rev-vdW-DF2//r2SCAN+rVV10 run on amorphous HfO2 with 6.7×10¹⁴ OH/cm², reaction [C3H3N2]H* + Hf(NMe2)4 → [C3H3N2]Hf(NMe2)3* + HNMe2 (Hf(NMe2)4 = tetrakis(dimethylamido)hafnium) at a full inhibitor layer of imidazole (bound by imidazole + OH* → C3H3N2* + H2O; 3.3 per nm²), in-plane cell area 1.19 nm² (remark: not checked against measurements; one patch of a glass that a learned potential made) finished: TS energy relative to separated reactants = -0.80 eV, reaction energy from the separated reactants to the adsorbed products = -1.50 eV, energy of the separated products relative to the separated reactants = -1.03 eV